Calculated properties

With HSE06, we obtain for a (010)-oriented Sr2FeNbO6 surface in P2_1/c (5.6 Å thick film) (remark: not the ground state) an E_surf of 0.93 J m⁻².
Calculations on Au3Sn2Bi in P2_1/m with PBEsol yield a volume of 23.3 Å³/atom.
Calculations on GeSb3 in R-3m with r2SCAN yield a bulk modulus B0 of 36 GPa.
Calculations on a (100)-oriented La3CoBi surface in I4/mcm (11.2 Å thick film) with PBEsol yield a WF of 2.31 eV.
Calculations on MgTi3Co4 in R-3m with PBEsol yield a D(E) averaged from about 0.4 eV below to about 0.4 eV above EF of 0.759 states/eV per atom, a spin polarization P close to the Fermi level of 20.82 % and a largest single-site spin moment (m_max) of 0.619 μB.
Calculations on Pd2Au2AgCu2 in C2/m with r2SCAN+SOC yield a D(E) averaged from about 0.2 eV below to about 0.2 eV above EF of 0.283 states/eV per atom.
With PBEsol, we obtain for Fe2PdNi5 in Pbam a volume of 11.2 Å³/atom.
With r2SCAN, we obtain for Mo substituting for P in monazite-type BiPO4 in P21/c (1 in 4) a net μ_spin per cell of 1 μB.
With HSE06, we obtain for a (001)-oriented Sc5Bi4Se surface in I4/mmm (14.6 Å thick film) (remark: doubtful: it includes the strain energy of another functional's geometry) an E_surf of 0.53 J m⁻².
With PBEsol, we obtain for a neutral H self-interstitial in Cs5HF4 in I4/m (30-atom host supercell, chemical potentials taken from the elemental phases) an energy of formation of 1.23 eV.
With r2SCAN0, we obtain for AgAsO3 in R-3 a calculated maximum gap around the Fermi energy of 3.193 eV and a calculated energy gap between occupied and unoccupied states of 3.193 eV.
Calculations on U2Ir2Sn in P4/mbm with LDA yield a D(E) averaged from about 0.4 eV below to about 0.4 eV above EF of 2.261 states/eV per atom, a spin polarization P close to the Fermi level of 39.30 % and a largest single-site spin moment (m_max) of 0.792 μB.
With HSEsol, we obtain for a (110)-oriented YPtPdIn surface in F-43m (7.1 Å thick film) a WF of 3.80 eV.
Calculations on a thin film exposing the (100) face of TlHBr2 (thickness ≈ 7 Å, indices referred to the ordered cell, Cl substituted for the outermost Br) with LDA yield a VBM depth below vacuum of 6.40 eV.
With r2SCAN, we obtain for a (100)-oriented Ti3GaC surface in P4/mbm (5.8 Å thick film) an E_surf of 2.36 J m⁻².
Calculations on I substituting for S (site 3 of 3) in Cu2SiS3 in Fdd2 (substituted fraction x = 1/12) with PBEsol (remark: doubtful: the moment doesn't fit the electron count, so bands are partly filled on this k-mesh) yield a net μ_spin per cell of 0.863 μB and a largest single-site spin moment (m_max) of 0.128 μB.